Calculations on a nearest-neighbor Fe_Ga–F_N pair in alpha-gallium mononitride (q = +1, point group Cs) with RPBE at r2SCAN's lattice yield a mean separation of the defect's fluorine atom from 3 neighbouring gallium atoms of 2.102 Å.